r²SCAN predicts that clathrate-II CsNa$_2$Si$_{17}$ has a Cs 5p PDOS per atom integrated over occupied states of 6.0, a Cs 5p-band center vs. E$_F$ (occupied states) of -10.14 eV, a Si 3p PDOS per atom integrated over occupied states of 2.9 and a Si 3p-band center vs. E$_F$ (occupied states) of -4.55 eV. r²SCAN gives BaF$_7$Sb [P2$_1$/c] a Ba 5p PDOS per atom integrated over occupied states of 5.9, a mean energy of the filled barium 5p states measured from the valence band edge of -9.54 eV, a Sb 5s PDOS per atom integrated over occupied states of 0.6, a mean energy of the filled antimony 5s states measured from the valence band edge of -8.80 eV, a Sb 5p PDOS per atom integrated over occupied states of 0.8 and a mean energy of the filled antimony 5p states measured from the valence band edge of -5.78 eV. r²SCAN predicts that IrNiY$_2$ [Amm2] has an Y 4d PDOS per atom integrated over occupied states of 2.0, an Y 4d-band center vs. E$_F$ (occupied states) of -2.35 eV, a Ni 3d PDOS per atom integrated over occupied states of 8.9, a Ni 3d-band center vs. E$_F$ (occupied states) of -1.76 eV, an Ir 5d PDOS per atom integrated over occupied states of 8.2 and an Ir 5d-band center vs. E$_F$ (occupied states) of -2.65 eV. r²SCAN predicts that Co2CuGe [I4/mmm] has a Co 3d PDOS per atom integrated over occupied states of 8.0, a Co 3d-band center vs. E$_F$ (occupied states) of -1.99 eV, a Cu 3d PDOS per atom integrated over occupied states of 9.7, a Cu 3d-band center vs. E$_F$ (occupied states) of -3.21 eV, a Ge 4s PDOS per atom integrated over occupied states of 1.4 and a Ge 4s-band center vs. E$_F$ (occupied states) of -10.01 eV. r2SCAN+rVV10 gives BaS$_4$Y$_2$ [Pnma] a Ba 5p PDOS per atom integrated over occupied states of 6.0, a mean energy of the filled barium 5p states measured from the valence band edge of -11.91 eV, an Y 4d PDOS per atom integrated over occupied states of 1.7, a S 3p PDOS per atom integrated over occupied states of 5.0 and a mean energy of the filled sulfur 3p states measured from the valence band edge of -1.69 eV. r2SCAN+rVV10 predicts that TlAgUS3 [Cmcm] has a U 5f PDOS per atom integrated over occupied states of 2.9, a mean energy of the filled uranium 5f states measured from the valence band edge of -0.99 eV, a S 3p PDOS per atom integrated over occupied states of 4.5 and a mean energy of the filled sulfur 3p states measured from the valence band edge of -3.26 eV. r2SCAN+rVV10 predicts that Ba$_2$PtSi [R3m] has a Ba 5p PDOS per atom integrated over occupied states of 6.0, a Ba 5p-band center vs. E$_F$ (occupied states) of -13.98 eV, a Pt 5d PDOS per atom integrated over occupied states of 9.2, a Pt 5d-band center vs. E$_F$ (occupied states) of -3.44 eV, a Si 3p PDOS per atom integrated over occupied states of 3.6 and a Si 3p-band center vs. E$_F$ (occupied states) of -2.46 eV. r²SCAN gives BiMgPt$_5$ [P4/mmm] a Pt 5d PDOS per atom integrated over occupied states of 9.1, a Pt 5d-band center vs. E$_F$ (occupied states) of -3.12 eV, a Bi 6s PDOS per atom integrated over occupied states of 1.7, a Bi 6s-band center vs. E$_F$ (occupied states) of -11.57 eV, a Bi 6p PDOS per atom integrated over occupied states of 3.2 and a Bi 6p-band center vs. E$_F$ (occupied states) of -4.02 eV. r2SCAN+rVV10 predicts that C$_{20}$H$_{36}$N$_4$O$_4$P$_2$S$_4$ [P-1] has a C 2p PDOS per atom integrated over occupied states of 2.8, a mean energy of the filled carbon 2p states measured from the valence band edge of -5.26 eV, a H 1s PDOS per atom integrated over occupied states of 0.6, a mean energy of the filled hydrogen 1s states measured from the valence band edge of -5.52 eV, a P 3p PDOS per atom integrated over occupied states of 1.5 and a mean energy of the filled phosphorus 3p states measured from the valence band edge of -6.76 eV. r2SCAN+rVV10 gives BCsS$_2$ [R-3c] a Cs 5p PDOS per atom integrated over occupied states of 6.0, a mean energy of the filled cesium 5p states measured from the valence band edge of -7.57 eV, a B 2p PDOS per atom integrated over occupied states of 2.3, a S 3p PDOS per atom integrated over occupied states of 4.6 and a mean energy of the filled sulfur 3p states measured from the valence band edge of -2.20 eV. r2SCAN+U gives F$_6$NiPbRb$_2$ [Fm-3m] a Ni 3d PDOS per atom integrated over occupied states of 8.1, a mean energy of the filled nickel 3d states measured from the valence band edge of -2.08 eV, a F 2p PDOS per atom integrated over occupied states of 5.7 and a mean energy of the filled fluorine 2p states measured from the valence band edge of -3.22 eV. r²SCAN gives AsPd$_{12}$Zn$_3$ [P4/mmm] an As 4p PDOS per atom integrated over occupied states of 3.2 and an As 4p-band center vs. E$_F$ (occupied states) of -4.91 eV. r2SCAN+rVV10 gives C$_{13}$H$_{10}$O$_5$ [P-1] a C 2p PDOS per atom integrated over occupied states of 2.6, a mean energy of the filled carbon 2p states measured from the valence band edge of -5.01 eV, a H 1s PDOS per atom integrated over occupied states of 0.6, a mean energy of the filled hydrogen 1s states measured from the valence band edge of -5.58 eV, an O 2p PDOS per atom integrated over occupied states of 4.5 and a mean energy of the filled oxygen 2p states measured from the valence band edge of -3.82 eV. r2SCAN+rVV10 predicts that AuSeO3 [P-1] has an Au 5d PDOS per atom integrated over occupied states of 9.1, a mean energy of the filled gold 5d states measured from the valence band edge of -2.77 eV, a Se 4p PDOS per atom integrated over occupied states of 2.1, a mean energy of the filled selenium 4p states measured from the valence band edge of -5.50 eV, an O 2p PDOS per atom integrated over occupied states of 4.7 and a mean energy of the filled oxygen 2p states measured from the valence band edge of -3.79 eV. r²SCAN predicts that Ba3In4Sn7 [C2/m] has a Sn 5s PDOS per atom integrated over occupied states of 1.6, a Sn 5s-band center vs. E$_F$ (occupied states) of -7.01 eV, a Sn 5p PDOS per atom integrated over occupied states of 2.7 and a Sn 5p-band center vs. E$_F$ (occupied states) of -2.77 eV. r2SCAN+rVV10 gives C$_{14}$H$_{20}$BClFeOSn [P-1] a H 1s PDOS per atom integrated over occupied states of 0.6, a mean energy of the filled hydrogen 1s states measured from the valence band edge of -6.03 eV, a B 2p PDOS per atom integrated over occupied states of 1.4, a mean energy of the filled boron 2p states measured from the valence band edge of -5.04 eV, a C 2p PDOS per atom integrated over occupied states of 3.0 and a mean energy of the filled carbon 2p states measured from the valence band edge of -5.06 eV.